Calculated properties

According to DSH, BeZn2Se3 (Imm2) has a calculated smallest direct gap of 3.637 eV.
At the rev-vdW-DF2 level, Cs2Ta2TeSSe4 (P1) (on the lattice of Cs2V2TeSSe4) shows a density of states within about 0.2 eV of the Fermi level of 0.275 states/eV per atom.
At the r²SCAN+D3(BJ) level, YMg2SbO6 (R3) shows a calculated smallest direct gap of 4.534 eV.
At the r²SCAN+rVV10 level, monoclinic O3 S3 Sn4 (Cm, monoclinic) shows a calculated band gap of 1.04 eV.